DFT results

Rh3AuGe4 (Pm) was studied in r2SCAN, where its mean ε2 over 800–2500 nm (interband only, no Drude term) equals 20.

RhPt$_{2}$ intermetallic (Cmcm) was studied in r2SCAN, where its mean ε2 over 800–2500 nm (interband only, no Drude term) equals 66.

Within r2SCAN, the lanthanum yttrium copper silicide LaYCuSi$_{3}$ (Fmmm) is found to have a mean ε2 over 800–2500 nm (interband only, no Drude term) of 23.

the tin niobium sulfide SnNbS$_{2}$ (P-6m2) was studied in r2SCAN, where its mean ε2 over 800–2500 nm (interband only, no Drude term) equals 11.

Within r2SCAN, Ag$_{7}$Zn$_{2}$Ga$_{2}$ intermetallic (Imm2) is found to have a mean ε2 over 800–2500 nm (interband only, no Drude term) of 45.

Ba$_{3}$Sn$_{4}$Bi intermetallic (I4/mcm) was studied in r2SCAN, where its mean ε2 over 800–2500 nm (interband only, no Drude term) equals 23.

YHf$_{2}$Co$_{2}$ intermetallic (I4/mmm) was studied in r2SCAN, where its mean ε2 over 800–2500 nm (interband only, no Drude term) equals 29.

Within r2SCAN, YIrIn5 (P4/mmm) is found to have a mean ε2 over 800–2500 nm (interband only, no Drude term) of 31.

Within r2SCAN, the lanthanum platinum silver antimonide La$_{2}$Pt$_{4}$AgSb$_{3}$ (P-4m2) is found to have a mean ε2 over 800–2500 nm (interband only, no Drude term) of 28.

Ba$_{2}$Pt$_{6}$GeSb (R-3m) was studied in r2SCAN, where its mean ε2 over 800–2500 nm (interband only, no Drude term) equals 25.

Within r2SCAN, the nickel zinc phosphide Ni$_{2}$ZnP (Pnma) is found to have a mean ε2 over 800–2500 nm (interband only, no Drude term) of 33.

ZrIrCu intermetallic (Cmcm) was studied in r2SCAN, where its mean ε2 over 800–2500 nm (interband only, no Drude term) equals 36.

Within r²SCAN+rVV10, Y$_{8}$CAs$_{3}$Te$_{4}$ (R-3m) is found to have a mean ε2 over 800–2500 nm (interband only, no Drude term) of 3.4.

Within r2SCAN, SrZnGaAl$_{2}$ intermetallic (I4mm) is found to have a mean ε2 over 800–2500 nm (interband only, no Drude term) of 19.

Within r2SCAN, the scandium rhodium tin boride Sc$_{2}$Rh$_{5}$SnB$_{2}$ (P4/mbm) is found to have a mean ε2 over 800–2500 nm (interband only, no Drude term) of 30.

Pd$_{3}$CuAu$_{12}$ intermetallic (P4/mmm) was studied in r2SCAN, where its mean ε2 over 800–2500 nm (interband only, no Drude term) equals 14.

Pd$_{5}$Cu$_{2}$Ag intermetallic (I4/mmm) was studied in r2SCAN, where its mean ε2 over 800–2500 nm (interband only, no Drude term) equals 30.

Ta$_{4}$C$_{2}$SbAs (P-6m2) was studied in r2SCAN, where its mean ε2 over 800–2500 nm (interband only, no Drude term) equals 34.

Within r²SCAN+rVV10, In$_{2}$Se (diindium selenide) (Cmcm) is found to have a mean ε2 over 800–2500 nm (interband only, no Drude term) of 22.

Within r2SCAN, Y$_{2}$Rh$_{5}$B$_{2}$Sb (P4/mbm) is found to have a mean ε2 over 800–2500 nm (interband only, no Drude term) of 27.

Within r2SCAN, PbZr2O2 (I4/mmm) is found to have a mean ε2 over 800–2500 nm (interband only, no Drude term) of 15.

the calcium palladium silicide CaPdSi (Imm2) was studied in r2SCAN, where its mean ε2 over 800–2500 nm (interband only, no Drude term) equals 17.

La4Ni3Bi8 (P-4m2) was studied in r²SCAN+rVV10, where its mean ε2 over 800–2500 nm (interband only, no Drude term) equals 28.

the barium magnesium gold antimonide Ba$_{2}$MgAu$_{3}$Sb$_{4}$ (P-4m2) was studied in r²SCAN+rVV10, where its mean ε2 over 800–2500 nm (interband only, no Drude term) equals 11.